Simulation summary

## TaMg5O3N3 (P31m)
HSE06 results
calculated direct gap Eg^dir: 4.80 eV
calculated SOC-corrected band gap: 3.97 eV

## KBiTe2 (R-3m)
HSE06 results
calculated direct gap Eg^dir: 1.87 eV
volumetric mass density: 5.66 g/cc

## Mg3NbON3 (Pm-3m)
r2SCAN+rVV10 results
calculated direct gap Eg^dir: 0.33 eV

## CBrCl3 (R3m)
HSE06 results
calculated direct gap Eg^dir: 4.41 eV

## post-perovskite alumina
HSE06 results
calculated direct gap Eg^dir: 6.57 eV
volumetric mass density: 4.17 g/cc
E_compound − E_competing phases: 292 meV per atom
lab value: Al2O3 (sapphire, R-3c): density 3.98 g/cm³ (293 K); Al2O3 (α, R-3c): band gap 8.8 eV (direct)

## Tl3PbCl5 (P212121)
HSE06 results
calculated direct gap Eg^dir: 4.10 eV

## CuCs3Ge4 (Pmmn)
HSE06 results
calculated direct gap Eg^dir: 1.58 eV

## PbICl3 (C2/m)
HSE06 results
calculated direct gap Eg^dir: 2.59 eV

## KVOF4 (Pna21)
r²SCAN results
calculated direct gap Eg^dir: 3.88 eV

## Ce2N2Te (I4/mmm)
HSE06 results
calculated direct gap Eg^dir: 1.47 eV

## IO3 (R-3)
HSE06 results
calculated direct gap Eg^dir: 2.16 eV

## GaBrF (P21/c)
HSE06 results
calculated direct gap Eg^dir: 4.88 eV